Within MACE-MPA-0+D3(BJ) (machine-learned potential), BaZnAsH in P3m1 (remark: without LO-TO splitting) is found to have a highest-frequency Γ mode without LO–TO splitting of 1112 cm⁻¹.

Within GGA-PBEsol, zirconium molybdate in C2/c (ε = -2.4% along [010], all other strain components zero) (remark: without LO-TO splitting) is found to have a highest-frequency Γ mode without LO–TO splitting of 1002 cm⁻¹.

Within GGA-PBEsol, Al$_5$P$_3$BiSb in R3m (remark: without LO-TO splitting) is found to have a highest-frequency Γ mode without LO–TO splitting of 433 cm⁻¹.

TiV$_5$ in C2/m was studied in GGA-PBEsol (remark: without LO-TO splitting), where its highest-frequency Γ mode without LO–TO splitting equals 251 cm⁻¹.

Within r²SCAN+D3(BJ), antimony sulfide in P2$_1$/c (+1.6% (010) biaxial strain) (remark: without LO-TO splitting) is found to have a highest-frequency Γ mode without LO–TO splitting of 351 cm⁻¹.

Within LDA, CsKPdCl4 in Pmmm (remark: without LO-TO splitting) is found to have a highest-frequency Γ mode without LO–TO splitting of 348 cm⁻¹.

MgYFe$_4$ in F-43m was studied in HSE12s (remark: doubtful; without LO-TO splitting), where its highest-frequency Γ mode without LO–TO splitting equals 233 cm⁻¹.

delta-Pd2Al3 in P-3m1 (at 4.5 GPa) was studied in MEAM (force field) (remark: without LO-TO splitting), where its highest-frequency Γ mode without LO–TO splitting equals 344 cm⁻¹.

Ce$_2$N$_2$Se in P-3m1 was studied in PBEsol+SOC (remark: without LO-TO splitting), where its highest-frequency Γ mode without LO–TO splitting equals 459 cm⁻¹.

Ba2RuAlO6 in Fm-3m (+4.5% shear strain between [110] and [001]) was studied in HSE (remark: not the ground state; without LO-TO splitting), where its highest-frequency Γ mode without LO–TO splitting equals 750 cm⁻¹.

MgLi$_5$ in P-62m (in the unit cell of MgSn$_5$) was studied in GGA-PBEsol (remark: without LO-TO splitting), where its highest-frequency Γ mode without LO–TO splitting equals 228 cm⁻¹.

Within r²SCAN, bismuth tantalate in Cmc2$_1$ (remark: without LO-TO splitting) is found to have a highest-frequency Γ mode without LO–TO splitting of 913 cm⁻¹.

Within HSE, calcium tungsten oxide in I4$_1$/a (at p = 12 GPa) (remark: without LO-TO splitting) is found to have a highest-frequency Γ mode without LO–TO splitting of 974 cm⁻¹. Experimentally, CaWO4 (scheelite, I41/a) at ambient pressure has a highest zone-centre phonon of 912 cm⁻¹ (single crystal, Raman, Ag mode).

HfSe in I4$_1$md was studied in PET-OMat-S (machine-learned potential) (remark: without LO-TO splitting), where its highest-frequency Γ mode without LO–TO splitting equals 221 cm⁻¹.

Within HISS+SOC, La2GaGe in Fm-3m (remark: without LO-TO splitting) is found to have a highest-frequency Γ mode without LO–TO splitting of 137 cm⁻¹.

rock-salt HfC in Fm-3m (+1.5% uniaxial strain along [110], other dimensions held) was studied in r²SCAN (remark: without LO-TO splitting), where its highest-frequency Γ mode without LO–TO splitting equals 422 cm⁻¹.